Calculated properties

r2SCAN gives Nb2Ni (Fmmm) a density of states within about 0.2 eV of the Fermi level of 0.790 states/eV per atom and a mean Fermi velocity of 4.671 10⁵ m/s.
PBEsol+U predicts that GaMnInF6 (P312, No. 149) has a net moment of 0.6 μB/atom.
r2SCAN+D3(BJ) gives AlCdAsSe (R3m, No. 160) a calculated band gap of 1.7 eV.
mBEEF gives BaSr2Zr3O9 (P4/mmm) a mean electron mass of 0.53 m_e.
PBEsol predicts that Y2GaInN4 (R3m, No. 160) ([11-20] axis strained uniaxially by +2.4%) has an energy relative to the unstrained cell of 3.182 meV/atom and a uniaxial stress, positive in tension of 2.633 GPa.
LDA gives MoRb2F4Br2 (I4/mmm, No. 139) a largest spin moment on one atom of 1.516 μB.
PBEsol gives BNbO4 (F-43m, No. 216) (biaxial ε_∥ = -1%, (001) plane) (remark: without LO-TO splitting) a top optical phonon of 1126 cm-1.
PBEsol+SOC gives CuAg2Nb (P4/mmm, No. 123) (remark: doubtful: a missing or small moment may come from starting with too little spin, or none) a density of states within about 0.2 eV of the Fermi level of 2.045 states/eV per atom.